DFT results

Crystal & Space group & Case & Theory & Remark & Result \\
\hline
trigonal Al3AsBiSb & P3m1, #156 & Ga on the Al site (next to 1 As and 3 Sb), 1-in-12 replacement & DFT-HSE06 & - & calculated maximum gap around the Fermi energy 0.544 eV; calculated HOMO-LUMO gap 0.544 eV \\
tetragonal AlF4K & I-4m2, #119 & (100) face, 11.0 Å thick & DFT-PBE & - & calculated lowest direct band-gap energy E_dir 6.107 eV \\
rhombohedral ordered InTe0.5Se0.5 & R3m, #160 & sheet, 3-layer-thick film & HSE06@PBE & doubtful & IP 5.2 eV \\
triclinic BaIn4O10Sr3 & P1, #1 & - & DFT-PBE & doubtful & harmonic average of the effective mass of holes over crystal directions 0.789 m_0 \\